When SnWO5 [Pm] is calculated with rSCAN, the calculated band gap is 0.71 eV. When BAlN2 [P-4m2] (under biaxial strain of -1.5% in the (001) plane, other dimensions fixed) is calculated with HSE06@PBE, the calculated band gap is 4.53 eV.